Simulation summary

| Formula | Symmetry | Case | Method | Result |
|---|---|---|---|---|
| W₂NiPt | Pmmm | - | r2SCAN meta-GGA | enthalpy of formation -0.03 eV/atom |
| NaBrF | I4/mmm | on the lattice of NaClF | r2SCAN-L | calculated lowest direct bandgap 1.151 eV |